| Formula | Space group | System | Method | Result |
|---|---|---|---|---|
| In2Au3Co | Cm | - | DFT (LDA) | net magnetic moment μ 0.22 Bohr magnetons per atom |
| Nb2Ge3 | C2/m | - | PET-OMat-S (machine-learned potential) | mean atomic volume 17.0 Å3/atom |
| Ni2PtCo3 | I4_1/amd | +2.4% biaxial strain parallel to (001) | DFT (r2SCAN) | N(E) within ~0.4 eV of E_F 0.809 states/eV per atom; spin polarisation in the vicinity of the Fermi level -68.63 %; largest atomic spin magnetic moment 2.004 Bohr magnetons |
| Pt2HfS2Se4 | P3m1 | (0001) plane strained biaxially by -2.4%, remaining dimensions unchanged | r2SCAN+D3(BJ) | elastic strain energy 16.88 meV atom⁻¹; half-trace of the in-plane stress tensor (compression negative) -5.315 GPa |